DFT (PBEsol) run on cubic NbRh2Zn (Fm-3m, #225) finished: density of states within about 0.2 eV of the Fermi level = 0.774 states/eV per atom, mean Fermi velocity = 2.729 10⁵ m/s, Drude plasma energy (mean over directions) = 3.468 eV, resistivity times mean free path, ρλ (mean over directions) = 12.72 10⁻¹⁶ Ω m²
HSE06 hybrid DFT run on orthorhombic AgPt2Y2 (Immm, #71), on the lattice of Y2Pt2Cu (remark: doubtful: the average over energy may be far from the value at the Fermi level itself, and can even change the other way) finished: density of states within about 0.2 eV of the Fermi level = 0.423 states/eV per atom
HSE06 hybrid DFT run on tetragonal AsBaFe2P (I4mm, #107), +1.5% uniaxial strain along [100] finished: density of states within about 0.2 eV of the Fermi level = 0.283 states/eV per atom
PBEsol+U+SOC run on LaPd2Pt2Ag (Imm2), on the lattice of SrPd2Pt2Ag finished: density of states within about 0.2 eV of the Fermi level = 0.752 states/eV per atom